Computed values

According to PBEsol, a substitutional Zn impurity at the Co site (Zn_Co) in MnCo2Sn (Fm-3m, #225) (1 in 16) has a density of states within about 0.4 eV of the Fermi level of 0.476 states/eV per atom, a spin polarisation near the Fermi level of 35.31 % and a largest spin moment on one atom of 3.156 μB.
According to HISS, Ti3Ga2N (P4132) has a density of states within about 0.4 eV of the Fermi level of 0.418 states/eV per atom.